Computed values

crystal; symmetry; case; theory; remark; result
BaCaNH; P63mc; -; LAK; -; formation energy -0.6 eV per atom
IrSn4; Ccce; -2.4% biaxial strain in the (010) plane; DFT (r2SCAN); -; "lattice parameter a 6.198 angstrom; b 11.83 angstrom; length of lattice vector c 6.152 angstrom; density ρ 9.822 g/cm3; ⟨dNN⟩ 2.741 angstrom; minimum distance from Ir to its nearest neighbors 2.741 angstrom"
Ni2AuSn; F-43m, cubic; -; MACE-MPA-0 (machine-learned potential); -; volume 15 Å3/atom
BeAg2SnTe4; Ama2, orthorhombic; -; MACE-MPA-0 (machine-learned potential); -; "isotropic shear modulus μ (Hill approximation) 11.31 GPa; VRH Young's modulus 30.92 GPa; largest normal-mode wavenumber at the simulation cell's Brillouin-zone center 430.7 1/cm; energy relative to the ordered I-42m structure 23.79 meV per atom; ν_VRH 0.367; vL (polycrystal) 3.082 km s⁻¹"
Mn4Fe8CoNi; C2; -; DFT-PBEsol; doubtful; "density of states N(E) averaged over approximately EF ± 0.4 eV 1.302 states/eV per atom; spin polarisation of the electronic states near the Fermi level 1.73 %; highest spin magnetic moment among all atomic sites 1.548 μB"
Cr2TaNbC4; Imma, orthorhombic; Imma configuration, 46% heteroatomic pairs; PET-OMat-S (machine-learned potential); -; energy relative to the ordered P2/m structure 5.846 meV per atom
In2B2N3As; Imm2, orthorhombic; -; HSEsol; -; calculated bandgap energy 0.7 eV
BaSrCdLaTe4; P2/m, monoclinic; -; hybrid DFT (HSE06); -; Debye temperature derived from elastic moduli 171.4 K
BaSbO3; C2/m, monoclinic; +0.75% uniaxial strain parallel to [001]; DFT (r2SCAN); -; "E_strain 0.391 meV per atom; uniaxial stress (tension positive) 1.249 GPa"
Y2AuZn; Fm-3m, cubic; -; hybrid DFT (HSE06); -; "density of states N(E) averaged over approximately EF ± 0.2 eV 0.476 states/eV per atom; ⟨vF⟩ 6.684 10⁵ m/s"
Na3Mn2BiO6; C2/m; -; PBE0-1/3; -; magnetic moment per atom 0.0 Bohr magnetons per atom
RuPd4NiSi3; Amm2, orthorhombic; -; DFT-PBEsol; -; formation energy -0.6 eV per atom